First-principles data

RPBE//r2SCAN+rVV10 gives the reaction O-Co(C5H5)* + MeOH → O-Co(OMe)* + CpH (co-reactant's ligand exchange; following O-H* + CoCp2 → O-Co(C5H5)* + CpH; the grafted Co is bonded to one O and one OH of the surface) on α-cristobalite SiO2(101) with 4.9 single silanols per nm² (1.63 nm² cell) (remark: r2SCAN+rVV10 missed its lab check on barriers; a spin crossing wasn't calculated; its electronic state is in doubt; the reference surface isn't in its lowest form; the reference surface relaxed to a lower form) an activation barrier relative to the adsorbed state of 1.48 eV and an overall activation energy, largest rise from any state to a later one, with desorption included of 1.48 eV.